[r2SCAN+rVV10] monoclinic Ba₅AlI₅ [No. 12]: resistivity–mean free path product along the worst axis = 228 ×10⁻¹⁶ Ω m²